First-principles data

Within HSE06 with spin–orbit coupling, electrons in Sr4Zr3O10 [I4/mmm] is found to have a Seebeck coefficient at 900 K (doping 1e+18 per cm³) of -603 μV/K, a Seebeck coefficient at 900 K (doping 1e+19 per cm³) of -405 μV/K, a Seebeck coefficient at 900 K (doping 1e+20 per cm³) of -214 μV/K and a Seebeck coefficient at 900 K (doping 1e+21 per cm³) of -90 μV/K.
Ag2GeO3 [Cmc21] was studied in r2SCAN, where its elastic constant (C11) equals 102 GPa, its elastic constant (C12) equals 66.9 GPa, its elastic constant (C13) equals 50.0 GPa, its elastic constant (C22) equals 143 GPa, its elastic constant (C23) equals 69.8 GPa and its elastic constant (C33) equals 104 GPa.
linarite (PbCu(SO4)(OH)2) was studied in r2SCAN+rVV10, where its rms displacement along one axis at 0 K (Pb) equals 0.040 Å, its rms displacement along one axis at 0 K (Cu) equals 0.044 Å, its rms displacement along one axis at 0 K (H) equals 0.126 Å, its rms displacement along one axis at 0 K (S) equals 0.044 Å and its rms displacement along one axis at 0 K (O) equals 0.064 Å.
Zr3AlC [Cmcm] was studied in r2SCAN, where its superconducting gap equals 0.076 meV, its London penetration depth equals 62 nm, its coherence length equals 760 nm, its Sommerfeld coefficient with phonon enhancement equals 11 mJ/(K² mol of formula units), its states of both spins at Fermi level equals 0.64 per eV per atom and its plasma energy equals 3.8 eV.
Free holes in monoclinic C6H8AgN3O2 [P2_1] was studied in r2SCAN with spin–orbit coupling, where its highest power factor over relaxation time (300 K) equals 11 ×10¹⁰ W/(m K² s), its highest power factor over relaxation time (600 K) equals 11 ×10¹⁰ W/(m K² s) and its highest power factor over relaxation time (900 K) equals 9.9 ×10¹⁰ W/(m K² s).
The Si 2p3/2 XPS peak of orthorhombic zirconium disilicide (ZrSi2) [Cmcm] was studied in HSE06, where its binding energy from the Fermi level equals 99.41 eV.
orthorhombic ZrPdSi [Pnma] was studied in HSE06 with spin–orbit coupling, where its undoped Seebeck coefficient with scattering by density of states (300 K) equals -18 μV/K, its undoped Seebeck coefficient with scattering by density of states (600 K) equals -32 μV/K and its undoped Seebeck coefficient with scattering by density of states (900 K) equals -33 μV/K.
Within r2SCAN+rVV10, orthorhombic Ag2MnSnSe4 [Pmn2_1] (300 K) is found to have a median free path (heat carriers) of 5.3 nm, a median speed (heat carriers) of 1.2 km/s and a median lifetime (heat carriers) of 4.4 ps.
Within r2SCAN with spin–orbit coupling, free holes in monoclinic Ag2ZnSnTe3S [Cm] (remark: The undoped crystal's own electrons and holes change the coefficient by 10 μV/K or more up to 10¹⁹ per cm³ at 300 K, up to 10²⁰ at 600 K and up to 10²⁰ at 900 K, and the second set's often at heavier doping and lower temperature too. Those values, of which some even have their sign reversed, hang on the gap, and on giving electrons and holes the same relaxation time. r2SCAN usually makes a gap too narrow. HSE06 gives these bands a gap of 0.39 eV) is found to have a Seebeck coefficient at 300 K (doping 1e+18 per cm³) of 24 μV/K, a Seebeck coefficient at 300 K (doping 1e+19 per cm³) of 190 μV/K, a Seebeck coefficient at 300 K (doping 1e+20 per cm³) of 125 μV/K and a Seebeck coefficient at 300 K (doping 1e+21 per cm³) of 51 μV/K.
PbNi(SeO3)2 [Cmc21] (at 300 K) was studied in r2SCAN+U, where its lattice thermal conductivity equals 1.2 W/(m K), its isotopically pure lattice thermal conductivity equals 1.2 W/(m K), its lattice thermal conductivity in 100 nm grains equals 1.1 W/(m K), its lattice thermal diffusivity equals 0.54 mm²/s, its isochoric heat capacity equals 2.25 MJ/(m³ K) and its heat capacity weighted anharmonic linewidth percent of frequency equals 4.3.
Pd [Fm-3m] (at 600 K) was studied in r2SCAN, where its cubic forces at classical thermal displacements percent of harmonic equals 25, its four phonon percent of heat carrying phonons scattering equals 21 and its tunnelling percent of conductivity equals 1.
Within r2SCAN, NdHO [P4/nmm] (at 600 K) is found to have a median free path (heat carriers) of 50 nm, a median speed (heat carriers) of 2.9 km/s and a median lifetime (heat carriers) of 13 ps.
Within r2SCAN, LaCrGe3 [P63/mmc] is found to have a rms displacement along one axis at 0 K (La) of 0.036 Å, a rms displacement along one axis at 0 K (Cr) of 0.044 Å and a rms displacement along one axis at 0 K (Ge) of 0.041 Å.
Within r2SCAN, trigonal Ag2InAlO4 [P-3m1] (600 K) is found to have a frequency below which heat is carried in 100 nm grains (50%) of 116 cm-1 and a frequency below which heat is carried in 100 nm grains (90%) of 270 cm-1.
monoclinic RuAsTe [P2_1/c] (600 K) was studied in r2SCAN, where its lattice thermal conductivity (a) equals 10 W/(m K), its lattice thermal conductivity (b) equals 11 W/(m K) and its lattice thermal conductivity (c) equals 12 W/(m K).
Within r2SCAN, Fe3Al2Si4 [Cmcm] is found to have a thermal pressure at 300 K (a) of 4.2 MPa/K, a thermal pressure at 300 K (b) of 4.8 MPa/K and a thermal pressure at 300 K (c) of 4.9 MPa/K.